Simulation summary

| formula | system | functional | remark | piezoelectric modulus d33 [pm/V] | piezoelectric modulus d31 [pm/V] | piezoelectric modulus d32 [pm/V] | piezoelectric modulus d15 [pm/V] | piezoelectric modulus d24 [pm/V] | film piezoelectric modulus d33,f under substrate clamping, along c [pm/V] |
|---|---|---|---|---|---|---|---|---|---|
| ferroelectric orthorhombic HfO2 (space group Pca21) with 3.12% of the anion sites occupied by Se | stress-free, Hf32O62Se2 cell, single domain, axis 1 the long one and 3 along the polarization as counted from fluorite | hybrid DFT (HSE06) | not checked against measurements | -2.1 | -2.6 | -3.1 | -3.4 | 8.2 | -3.87 |
| polar orthorhombic (space group No. 29) Hf0.5Zr0.5O2 co-substituted with Al (3.12% of cation sites) and Gd (3.12% of cation sites) plus compensating O-site vacancies (1.56% of O sites) | stress-free, one quasi-random Hf15Zr15AlGdO63 cell, single domain, axis 1 the long one and 3 along the polarization as counted from fluorite | r2SCAN+rVV10 | not checked against measurements | -2.4 | -3.0 | -2.2 | -2.3 | 9.5 | -3.98 |